First-principles data

bare tungsten(110), triethylaluminium adsorbed on a full inhibitor layer of aniline (bound by aniline → C6H6N* + ½ H2; 2.0 per nm²), less one molecule per cell,, slab cell with a surface area of 1.48 nm² / r2SCAN+rVV10 / shortest adsorbate–surface C–W distance (C of the adsorbate, W of the surface): 2.44 Å / shortest adsorbate–surface Al–W distance (Al of the adsorbate, W of the surface): 2.68 Å / precursor Al height above the top non-hydrogen atom of the undisturbed layer: -0.2 Å